DFT results

Hg3Zn [Fm-3m] by PBE (remark: doubtful) -> mean Fermi velocity 13.27 10⁵ m/s
selenium [Pm3̄m, cubic], +2.4% biaxial strain in the (001) plane by r²SCAN+D3(BJ) (remark: doubtful) -> mean Fermi velocity 15.64 10⁵ m/s, energy relative to the unstrained cell 12.42 meV/atom
AuSbSe₂ [C2/m, monoclinic] by RPBE+D3 (remark: doubtful) -> mean Fermi velocity 8.682 10⁵ m/s
LaSnPt₂ [P4/mmm, tetragonal] by PBE (remark: doubtful) -> mean Fermi velocity 6.377 10⁵ m/s
In2NP [P-6m2] by rev-vdW-DF2 -> mean Fermi velocity 2.234 10⁵ m/s
SiGe [P6₃/mmc, hexagonal] by PBE -> mean Fermi velocity 11.95 10⁵ m/s
RhAl [P63/mmc] by PBE (remark: doubtful) -> mean Fermi velocity 4.345 10⁵ m/s
Os [P63/mmc] by PBE -> mean Fermi velocity 7.830 10⁵ m/s